At the vdW-DF2 level, Heusler TiCu$_2$Al (+3% uniaxial strain along [110]) (remark: without LO-TO splitting) shows a highest zone-center phonon frequency of 259 cm⁻¹. At the AM05+U level, cuprous chromite (Cmcm) shows a net magnetic moment of 0.00 μB per atom. At the GGA-PBEsol level, Ti$_2$Nb$_4$Ni$_5$Ru (I4mm) shows a density of states within about 0.4 eV of the Fermi level of 0.937 states/eV per atom, a shear modulus (Hill average) of 58.92 GPa, a Young's modulus (Hill average) of 161.3 GPa, a highest zone-centre vibration of the computed cell of 339.0 cm⁻¹, a Poisson's ratio (Hill average) of 0.369 and a longitudinal speed of sound in a polycrystal of 5.728 km/s. At the HSE level, HfIn$_2$Ga (I$\bar{4}$m2) shows a volume of 20.6 Å³ per atom.